| crystal | symmetry | system | functional | result |
|---|---|---|---|---|
| PbSnCl4 | - | 2D form, +4% uniaxial strain along a shortest lattice vector | PBE | ionization potential 6.78 eV |
| ZrHfGeN | R3m, #160 | +3% uniaxial strain along [0001], other dimensions held | PET-OMat-S (machine-learned potential) | strain energy Es 8.433 meV/atom; σ_uniaxial (tensile > 0) 5.507 GPa |